When Cd1 Cr1 F6 In1 (P312) (at the lattice parameters of MoCdInF6) is calculated with MS-PBEl, the net magnetic moment μ is 0.3 μB/atom.
We ran GGA-PBEsol on Co2 P2 Y1 (I4/mmm) and found that its lowest Γ-point phonon frequency excluding acoustic modes (imaginary reported as negative) is 175.9 cm^-1.
When Ni1 Rh1 Sc2 (P4/mmm) is calculated with GGA-PBEsol, the bulk modulus B is 134 GPa.
We ran DFT-LDA on Al3 As1 In2 P4 (R3m) and found that its me* is 0.35 m0.
When Ga1 K1 O2 (P63/mmc) (at the lattice parameters of KScO2) is calculated with r2SCAN+D3(BJ)-ATM (remark: without LO-TO splitting), the ω_max(Γ) is 533 cm^-1.
We ran r2SCAN+D3(BJ) on LuAlBr5Cl (P1) (remark: doubtful) and found that its hole effective mass (harmonic mean over directions) is 1.612 m0.
When CaMg2Ga2N4 (Cm) is calculated with G0W0+BSE, the n_BSE(589 nm) is 2.492.
When N3 Sc1 Y2 (Immm) is calculated with PET-OMat-S (machine-learned potential), the Voigt–Reuss–Hill shear modulus is 123.7 GPa, the E_Hill is 296.4 GPa, the VRH Poisson's ratio is 0.198, the longitudinal acoustic velocity (polycrystalline average) is 7.833 km/s, the transverse sound velocity vt of the polycrystalline aggregate is 4.808 km/s and the elastic-constant Debye temperature TD is 660.4 K.